Q: What does phonons alone in PBEsol, at 300 K give for dysprosium antimonide (Fm-3m, No. 225)?
A: The electron MFP at 300 K is 28.0 nm.

Q: What does DFT (r2SCAN) give for α-silver gallium oxide (R-3m, No. 166) (temperature: 300, carriers: electrons, doping: 19)?
A: The ratio of the maximum n-type power factor along the best axis to the worst-axis power factor at the same carrier concentration (AMSET, 300 K) is 1.9, the ZT at optimal n-type doping (T = 300 K, assumed κ$_{L}$) is 0.13, the deformation potential Ξ of the conduction band is 7.6 eV, the electronic dielectric constant supplied to AMSET is 5.6, the relative permittivity ε$_{r}$ (static, AMSET input) is 10.6 and the effective PO phonon energy ħω_PO is 62 meV.